First-principles data

hydroxylated (101) face of α-cristobalite SiO2 with 4.9 OH nm⁻² present as single silanols, band of the bend of OH bonded to Hf and Si (one mode per cell) at the reacting site after the step La-O-H* + HfCl4 → La-O-HfCl3* + HCl (earlier: LaCp3 binds at O-H and loses Cp as CpH, then H2O replaces the grafted group's Cp with OH, releasing CpH (twice)), in-plane cell area of 1.6 nm²
functional: r2SCAN+rVV10
remark: the product may have lower forms
portion of the band attributable to the stated motion: 79 %

diamond cubic Si in Fd-3m, O on Si's site, net spin 0 μB at charge 0 and 1 μB at charge -1
functional: HISS
remark: it has rearranged away from the named sites
configuration coordinate displacement ΔQ for the 0/-1 transition: 2.47 amu^½ Å
ΔR_max between charge states 0 and -1: 0.22 angstrom

Nb(110) surface carrying 4.3 adsorbed bromine atoms per nm², with no termination before adsorption, reaction HBr(g) → Br(surface) + 1/2 H2(g), surface area of 0.92 nm² per cell
functional: rev-vdW-DF2//r2SCAN+rVV10
remark: r2SCAN+rVV10 missed its lab check
average ΔE of reaction over the coverage range from zero to the present coverage: -2.71 eV

a C vacancy near the interface of SiO2 on 4H-SiC(1-100), 5.6 Å into the 4H-SiC from interface 2, at a site bonded to 4 Si
functional: HSE06 hybrid DFT
remark: one site in one model; this method missed its lab check
+2/+1 CTL referenced to the 4H-SiC VBM: 1.55 eV
ε(+2/+1) relative to the conduction band minimum of 4H-SiC, measured downward: 1.59 eV
E_t − E_v (+2/+1), a-SiO2: 4.04 eV
(+2/+1) charge transition level below the CBM of amorphous SiO2: 3.43 eV
+1/0 CTL referenced to the 4H-SiC VBM: 1.68 eV
ε(+1/0) relative to the conduction band minimum of 4H-SiC, measured downward: 1.45 eV

H-covered Ge(001)-2×1, reaction SiH3CH3(g) + H* → SiH2CH3* + H2(g) (exchange with a surface group; the two bonds swap partners) at a surface Ge atom, A = 2.56 nm² per surface cell
functional: r2SCAN+rVV10
remark: not checked against measurements
E_ads before reaction (negative = bound): -0.25 eV
reaction energy ΔE, separated reactants → separated products: -0.34 eV
reaction energy ΔE, separated reactants → adsorbed products (before desorption): -0.35 eV
product desorption energy: 0.02 eV

SiGe (space group F-43m) doped with 3.7×10²⁰ cm⁻³ Be occupying 1.56% of the Ge sublattice, long-range-ordered alloy, regularly spaced neutral dopants, constrained to the pristine r2SCAN cell, no SO coupling
functional: r2SCAN meta-GGA
remark: not checked against measurements
rms hole–impurity matrix element times supercell volume at momentum transfer 0.49 Å⁻¹, 0.26 eV from the band edge: 70 eV Å³

surface reaction SiI3CH3(a) → CH3(a) + SiI3(a) on ZrSi2(021) terminated by Si (cell with c < a < b)
functional: RPBE//rev-vdW-DF2
remark: the path may rise further; only an estimate, as no saddle converged; further bonds break past the saddle; the reactant is unbound in this method, so this means little
activation energy from the adsorbed reactant: 0.12 eV

bare bixbyite Y2O3(111) surface, reaction YCl3* + N2H4(g) → YCl3(N2H4)* at a top Y atom (originally bonded to 5 O), surface area of 1.94 nm² per cell
functional: ωB97M-V//r2SCAN+rVV10
remark: not checked against measurements; a state may be metastable
ligand uptake energy (negative = exothermic): -0.66 eV

aqueous conversion of [TiCl2(OH)2(H2O)2]⁻ (distorted octahedral, doublet) to [TiCl2(OH)2]⁻ (tetrahedral, doublet), balanced with H2O(l)
functional: LC-ωPBE-D3(BJ)/SMD//B3LYP-D4 with no outer waters
remark: not checked against measurements
ΔG° at 25 °C: 4.0 kJ mol⁻¹

a-InGaO (In:Ga = 2:1), O atom (bonded to 2 In and 2 Ga at 1.90 to 2.29 Å), melt-quench model no. 5, without defects
functional: r2SCAN with semicore states
remark: such values missed their lab check; a learned potential made the glass
electric quadrupole coupling constant C_Q of the O-17 nucleus: 2.43 MHz

gas-phase dissociative ionization e⁻ + Nb(O)H(OiPr)2 → Nb(O)H(OiPr)⁺ (rearranged) + OiPr + 2 e⁻
functional: r2SCAN-D4//ωB97X-D3(BJ)
remark: not checked against measurements; a ground state's spin is unsure
thermodynamic threshold energy at 0 K: 12.29 eV

rhombohedral LaAlO3 in R-3c, interstitial H, charge -1, Ci symmetry, local vibrational mode: the highest of 3
functional: RPBE at r2SCAN's lattice
harmonic vibrational frequency (80-site supercell, single k-point): 2047 cm^-1

formation of Sn(N(CH3)2)3(SiH3) and HN(CH3)2 from Sn(N(CH3)2)4 and SiH4 in the gas phase
functional: PW6B95-D3(BJ)//ωB97X-D3(BJ)
remark: not checked against measurements
activation enthalpy at 298 K relative to the separated reactants on the singlet surface: 106.0 kJ mol⁻¹

hexagonal La2O3 in P-3m1, no. 164, substitutional Ni impurity at the La site (Ni_La), charge -2, spin 1/2, about C1 symmetry, nucleus: La with 7 O at 2.37 to 2.74 Å and 1 Ni at 3.00 Å, 3.0 Å from the atom with the most spin
functional: r2SCAN on HSE06 geometries
spin-up minus spin-down electron count in the atom's Voronoi cell: -0.009 electrons

sapphire (Al2O3), substitutional Ge impurity at the Al site neighboring an O interstitial (Ge_Al–O_i), charge 0, spin 1/2, about C1 symmetry, nucleus: O with 1 Ge at 1.84 Å, 1 O at 1.85 Å and 2 Al at 1.90 to 2.02 Å, part of the defect, 1.85 Å from the atom with the most spin
functional: r2SCAN on HSE06 geometries
remark: this charge is never the stable one
¹⁷O quadrupolar coupling constant C_Q: 5.03 MHz
spin-up minus spin-down electron count in the atom's Voronoi cell: 0.425 electrons

amorphous phase of In-Ga-Zn-O with 2:1:1 cation stoichiometry, O atom (neighbours Ga at 1.89 Å (which has 4 O), In at 2.14 Å (5 O), In at 2.15 Å (5 O); 2.33 Å from the defect) at an O vacancy with one H 3.7 Å away (charge -1; as H on metal; the missing O was bonded to 1 In, 1 Ga and 1 Zn; the metals nearest to the vacant site are In at 2.2 Å, In at 2.6 Å, Ga at 3.3 Å, Zn at 3.6 Å and Ga at 3.8 Å)
functional: LAK on r2SCAN geometries
remark: such values missed their lab check; a learned potential made the glass; it may ionize in a larger cell; metals trap two of the electrons, and in HSE06 such forms are almost never as stable as charge +1; includes a lasting rearrangement of the glass
electric quadrupole coupling constant C_Q of the O-17 nucleus: 5.60 MHz
EFG asymmetry parameter η: 0.49

monoclinic Ga2O3, substitutional Sb impurity at the Ga site (Sb_Ga), Ga site in a shell of 6 O, mean radius 2.00 Å, charge states +2 and +1 with net moments of 0 μB and 1 μB respectively
functional: DD-r2SCAN
remark: one charge is never the lowest (negative U)
configuration coordinate displacement ΔQ for the +2/+1 transition: 2.10 amu^½ Å
ΔR_max between charge states +2 and +1: 0.20 angstrom

AlP (F-43m) with Te on 1.56% of the P sites (3.8×10²⁰ cm⁻³), periodic array of neutral dopants, at the undoped r2SCAN lattice, no spin-orbit coupling
functional: TASK on r2SCAN geometries
remark: not checked against measurements
height of the Fermi level above the conduction band bottom in the undoped crystal with the same free-electron density and a uniform neutralising background: 0.247 eV

gallium substituting for silicon near the interface of amorphous SiO2 on amorphous InGaZnO4, 5.7 Å from interface 2 in a-SiO2, coordinated by 4 O
functional: HSE06 hybrid DFT
remark: one site in one model; a metastable level; this method missed its lab check
Franck–Condon (vertical) transition level from charge 0 to -1, above E_v of a-InGaZnO4: 2.80 eV
structural relaxation energy after vertical charging, q = 0 to q = -1: 1.88 eV
configuration coordinate displacement ΔQ for the 0/-1 transition: 5.3 amu^½ Å

pristine (001) facet of C54-type TiSi2, surface Si atom (bonded to 2 Si and 4 Ti, and to Si of the adsorbate; 0.1 Å above the adsorbate-free surface's top heavy atom) beside intact adsorbed Si(OEt)4, surface concentration Γ = 0.64 nm⁻²
functional: RPBE ΔSCF on r2SCAN+rVV10 geometries
remark: its lab check passed, but had no case like this; the thin slab distorts; the surface is metastable, as it has a lower form
Si 2p3/2 core-level binding energy relative to E_F (calibrated against one experimental peak): 99.16 eV
Si 2p3/2 binding energy shift relative to the substrate peak: 0.08 eV

SiGe (F-43m) with V on 3.12% of the Ge sites (7.3×10²⁰ cm⁻³), ordered alloy, periodic array of neutral dopants, at the undoped r2SCAN lattice, no spin-orbit coupling
functional: r2SCAN meta-GGA
remark: not checked against measurements
average energy of the majority-spin V d states in the valence band relative to the VB edge: -0.48 eV
bottom of the majority-spin V d level in the valence band (above the valence band edge): -1.28 eV
upper edge of the majority-spin V d band in the valence band, relative to the VBM: -0.17 eV
occupancy of the spin-majority V-derived d level in the VB: 99 %
share on V of the majority-spin V d level in the valence band: 57 %

amorphous Ga-Zn oxide (Ga:Zn = 5:1), O atom (neighbours Ga at 1.83 Å (which has 4 O), Ga at 1.88 Å (5 O), Zn at 2.04 Å (5 O), Ga at 2.13 Å (5 O)), defect-free, quenched sample 6
functional: LAK ΔSCF on r2SCAN geometries
remark: not checked against measurements; a learned potential made the glass
O 1s BE shift vs. mean O BE of the defect-free film: -0.06 eV

hydroxylated monoclinic HfO2(-111), with 2.3 terminal OH and 2.3 bridging OH per nm², those unreacted O-H bonds that were held in place (3 per cell) around the step O-H* + MoOCl4 → O-MoOCl3* + HCl, 1.3 nm² cell
functional: finite-field PBEsol
remark: not checked against measurements; other bonds also changed, which the equation doesn't show; each bond is taken as a local mode
total infrared stretching intensity before the reaction step, polarised perpendicular to the surface: 62 km/mol

monoclinic O2Zr, substitutional Si impurity at the Zr site neighboring a vacancy on the O sublattice (Si_Zr–V_O), O site (3 × Zr, 2.05–2.16 Å), q = 0
functional: r2SCAN meta-GGA
remark: such values missed their lab check
O 1s E_B(defective) − E_B(pristine) in the initial-state picture for an atom 5.2 Å from the defect centre: 0.35 eV